beryllium magnesium cadmium selenide Be3MgCd2Se6 [C2]
functional: GGA-PBEsol
hole mass (harmonic mean over directions): 0.337 m_e
shear modulus (Hill average): 26.63 GPa
Young's modulus (Hill average): 69.96 GPa
highest zone-centre vibration of the computed cell: 497.0 cm⁻¹
energy of mixing from BeMgSe2 and BeCdSe2 in the P-4m2 structure: -1.568 meV/atom
Poisson's ratio (Hill average): 0.314

cubic perovskite CsHgF3 [Pm-3m]
functional: PBEsol+D3(BJ)
remark: doubtful
hole mass (harmonic mean over directions): 0.767 m_e

lithium osmium fluoride LiOsF6 [P312]
functional: r²SCAN
remark: doubtful
hole mass (harmonic mean over directions): 5.716 m_e

Cu2TiTe3 [Imm2]
functional: optPBE-vdW
remark: doubtful: the gap is so narrow that the bands may be inverted
hole mass (harmonic mean over directions): 0.505 m_e

copper indium aluminum sulfide CuIn4AlS8 [P-42m]
functional: GGA-PBEsol
remark: doubtful
hole mass (harmonic mean over directions): 1.899 m_e

Fr2MnCl6 [Fm-3m]
functional: GGA-PBEsol
remark: doubtful
hole mass (harmonic mean over directions): 2.684 m_e

PN2Cl5 [P1]
functional: r2SCAN+D3(BJ)
remark: doubtful
hole mass (harmonic mean over directions): 5.493 m_e

lutetium indium sulfide Lu3InS6 [R3]
functional: WC
hole mass (harmonic mean over directions): 0.565 m_e

gallium aluminum arsenide Ga3Al4As7 [R3m]
functional: r²SCAN
hole mass (harmonic mean over directions): 0.222 m_e

Li2LaBiSeS3 [Pm]
functional: GGA-PBEsol
hole mass (harmonic mean over directions): 0.373 m_e
shear modulus (Hill average): 16.92 GPa
Young's modulus (Hill average): 44.70 GPa
highest zone-centre vibration of the computed cell: 273.7 cm⁻¹
energy of mixing from Li2LaBiSe4 and Li2LaBiS4 in the P2/m structure: 9.014 meV/atom
Poisson's ratio (Hill average): 0.321

SrZnO2 [R-3m]
functional: vdW-DF2
remark: doubtful
hole mass (harmonic mean over directions): 1.183 m_e

sodium silver telluride NaAgTe [F-43m]
functional: GGA-PBEsol
hole mass (harmonic mean over directions): 0.154 m_e
shear modulus (Hill average): 13.54 GPa
Young's modulus (Hill average): 36.25 GPa
elastic constant C11: 52.11 GPa
elastic constant C12: 30.19 GPa

TlMgGaI2Br4 [C2]
functional: GGA-PBEsol
hole mass (harmonic mean over directions): 0.694 m_e
shear modulus (Hill average): 6.74 GPa
Young's modulus (Hill average): 18.03 GPa
Poisson's ratio (Hill average): 0.337
longitudinal speed of sound in a polycrystal: 2.385 km/s

BiSeO [I4/mmm]
functional: r²SCAN
hole mass (harmonic mean over directions): 0.629 m_e

Y2OS2 [Ibam]
functional: r²SCAN
hole mass (harmonic mean over directions): 0.502 m_e
highest zone-centre vibration of the computed cell: 545.1 cm⁻¹

CuHg2GaTe2S2 [P1]
functional: HSE
hole mass (harmonic mean over directions): 0.178 m_e
energy of mixing from CuHg2GaTe4 and CuHg2GaS4 in the I-4 structure: 25.23 meV/atom